First-principles data

crystal & space group & system & method & calculated smallest direct gap [eV] & experiment \\
\hline
rhombohedral AuLi₅Cl₆ & No. 146 & +1.2% [0001] uniaxial strain & PBE & 2.722 & - \\
Li2NbBiO6 & R3 & -3% biaxial strain in the (0001) plane & PBEsol & 1.631 & - \\
monoclinic Ge₄S₂SeTe & No. 6 & (001) biaxial strain, ε = +2% & HSE06@PBE & 1.270 & - \\
Al3As2Sb & P3m1 & -0.5% biaxial strain in the (0001) plane & PBEsol & 0.396 & - \\
HfSiO4 & P21/c & - & GW (G0W0 from PBE) & 4.853 & - \\
orthorhombic hafnium titanate (HfTiO₄) & No. 31 & at a pressure of 2 GPa & PBE & 2.151 & - \\
trigonal MgB₂Cl₈ & No. 164 & - & optB88-vdW & 3.543 & - \\
rhombohedral dibismuth tritelluride (Bi₂Te₃) & No. 166 & (0001) biaxial strain, ε = -1% & PBE+D3(BJ) & 0.307 & unstrained Bi2Te3 (R-3m): smallest direct gap = 0.18 eV \\